r²SCAN run on Ba2LuWO6 (space group P4/mmm), -2% uniaxial strain along [100] finished: lattice constant c = 8.310 Å, density = 8.352 g/cm³, mean distance to the nearest neighbour = 2.180 Å, shortest distance from Ba to its first shell of neighbours = 2.867 Å, longest distance from Ba to its first shell of neighbours = 3.026 Å, mean transverse strain = 0.445 %
r²SCAN run on PbIn₂SnO₆ (space group R3̄) (remark: doubtful: two programs disagree under PBEsol) finished: lattice constant c = 17.72 Å
r²SCAN run on In3Al2P5 (space group R3m), -2% biaxial strain in the (11-20) plane finished: lattice constant c = 48.76 Å, density = 4.006 g/cm³, mean distance to the nearest neighbour = 2.420 Å, shortest distance from P to its first shell of neighbours = 2.327 Å, longest distance from P to its first shell of neighbours = 2.531 Å, strain normal to the (11-20) plane = 1.430 %
r²SCAN run on LiNbIrAl (space group P4̄2m), (100) in-plane biaxial strain of -0.8% finished: lattice constant c = 6.024 Å, density = 9.043 g/cm³, mean distance to the nearest neighbour = 2.611 Å, shortest distance from Al to its first shell of neighbours = 2.595 Å, longest distance from Al to its first shell of neighbours = 3.144 Å, strain normal to the (100) plane = 0.837 %
r²SCAN run on Ni₄Cu₃Zn (space group I4/mmm), (100) in-plane biaxial strain of -0.8% finished: lattice constant c = 11.13 Å, density = 9.291 g/cm³, mean distance to the nearest neighbour = 2.408 Å, shortest distance from Ni to its first shell of neighbours = 2.400 Å, longest distance from Ni to its first shell of neighbours = 2.441 Å, strain normal to the (100) plane = 0.532 %
HSE run on cadmium(II) selenide (CdSe) (space group P4₂/mnm), (100) in-plane biaxial strain of +1.5% finished: lattice constant c = 4.434 Å, density = 5.184 g/cm³, mean distance to the nearest neighbour = 2.648 Å, shortest distance from Cd to its first shell of neighbours = 2.648 Å, longest distance from Cd to its first shell of neighbours = 2.715 Å, strain normal to the (100) plane = -2.540 % [experiment: unstrained CdSe (P63mc): density = 5.74 g/cm³ (300 K)]
HSE run on KGaSe2 (space group I-42d) (remark: doubtful: two programs disagree under PBEsol) finished: lattice constant c = 8.943 Å
r²SCAN run on MnRu₂Ga (space group R3̄m), (101̄0) in-plane biaxial strain of -1.5% finished: lattice constant c = 10.15 Å, density = 10.47 g/cm³, mean distance to the nearest neighbour = 2.537 Å, shortest distance from Ga to its first shell of neighbours = 2.538 Å, longest distance from Ga to its first shell of neighbours = 2.593 Å, strain normal to the (10-10) plane = 0.982 %